DFT results

Q: What does PW91 give for ordered Sb₂Se₀.₅Te₂.₅ (C2/m, no. 12) (-1.5% uniaxial deformation along [100], cell otherwise fixed)?
A: The strain energy per atom is 0.646 meV atom⁻¹ and the longitudinal stress in uniaxial tension (+) or compression (−) is -0.509 GPa.

Q: What does EAM (force field) give for Cu₂AgCo (C2/m, no. 12) (under biaxial strain of +1% in the (001) plane)?
A: The strain energy per atom is 0.500 meV atom⁻¹ and the average in-plane stress (σxx + σyy)/2 (tensile > 0) is 0.576 GPa.

Task: estimate the DFT (PBEsol) result for galena (PbS) (Fm3̄m, no. 225) (+1.5% uniaxial deformation along [001], cell otherwise fixed).
Answer: strain energy per atom 2.527 meV atom⁻¹ and longitudinal stress in uniaxial tension (+) or compression (−) 2.030 GPa

Q: What does MS2 give for ordered Ge₀.₈₇₅Si₀.₁₂₅ (Cmm2, no. 35) (+2% (001) biaxial strain, out-of-plane dimension fixed)?
A: The strain energy per atom is 10.39 meV atom⁻¹ and the average in-plane stress (σxx + σyy)/2 (tensile > 0) is 3.553 GPa.

Task: estimate the DFT (PBEsol) result for Ti₂PbSrO₆ (Pmm2, no. 25) (under biaxial strain of -0.75% in the (010) plane).
Answer: strain energy per atom 1.191 meV atom⁻¹ and average in-plane stress (σxx + σyy)/2 (tensile > 0) -1.869 GPa

Q: What does DFT (PBEsol) give for thortveitite-type Y₂Si₂O₇ (+3% (001) biaxial strain, out-of-plane dimension fixed)?
A: The strain energy per atom is 22.96 meV atom⁻¹ and the average in-plane stress (σxx + σyy)/2 (tensile > 0) is 9.069 GPa.

Task: estimate the PBE+D3(BJ) result for TiSnS4 (P-3m1) (+2.4% biaxial strain in the (0001) plane).
Answer: strain energy per atom 10.53 meV atom⁻¹ and average in-plane stress (σxx + σyy)/2 (tensile > 0) 3.574 GPa

Task: estimate the DFT (PBE) result for m-ZrLi₂O₃ (under biaxial strain of -0.5% in the (001) plane).
Answer: strain energy per atom 0.365 meV atom⁻¹ and average in-plane stress (σxx + σyy)/2 (tensile > 0) -1.067 GPa

Task: estimate the PET-MAD-S 1.6 (machine-learned potential) result for TiMoN2 (P3m1) (-4.5% biaxial strain in the (10-10) plane).
Answer: strain energy per atom 75.70 meV atom⁻¹ and average in-plane stress (σxx + σyy)/2 (tensile > 0) -28.17 GPa

Q: What does PET-MAD-S 1.6 (machine-learned potential) give for Rb6AuCuO2 (P-6m2) (+3.6% biaxial strain in the (0001) plane, other dimensions held)?
A: The strain energy per atom is 5.368 meV atom⁻¹ and the average in-plane stress (σxx + σyy)/2 (tensile > 0) is 0.628 GPa.

Task: estimate the DFT (PBEsol) result for ordered Mg₀.₄Zn₀.₆O (Imm2, no. 44) (uniaxial strain ε = -3% along [100]).
Answer: strain energy per atom 4.227 meV atom⁻¹ and longitudinal stress in uniaxial tension (+) or compression (−) -3.751 GPa

Q: What does rigid-ion Morse (force field) give for ordered Sn₀.₂₅Ge₀.₂₅Si₀.₅O₂ (Immm, no. 71) (strained +1.5% in shear between [001] and [100])?
A: The strain energy per atom is -3.507 meV atom⁻¹ and the shear stress τ is -1.940 GPa.

Q: What does SevenNet-l3i5 (machine-learned potential) give for Nb₂O₅ (Pmmn, no. 59) (under biaxial strain of +2.4% in the (001) plane)?
A: The strain energy per atom is 19.66 meV atom⁻¹ and the average in-plane stress (σxx + σyy)/2 (tensile > 0) is 8.765 GPa.

Q: What does MEAM (force field) give for Fe7Co (P2/m) (+0.8% biaxial strain in the (100) plane)?
A: The strain energy per atom is 1.799 meV atom⁻¹ and the average in-plane stress (σxx + σyy)/2 (tensile > 0) is 3.045 GPa.

Task: estimate the DFT (PBE) result for ordered ZnS₀.₂₅Se₀.₅Te₀.₂₅ (I4̄, no. 82) (uniaxial strain ε = +1.5% along [100]).
Answer: strain energy per atom 0.750 meV atom⁻¹ and longitudinal stress in uniaxial tension (+) or compression (−) 0.722 GPa

Task: estimate the DFT (PBEsol) result for pyrochlore Ti₂La₂O₇ (Fd3̄m, no. 227) (uniaxial strain ε = +0.5% along [110]).
Answer: strain energy per atom 0.230 meV atom⁻¹ and longitudinal stress in uniaxial tension (+) or compression (−) 1.211 GPa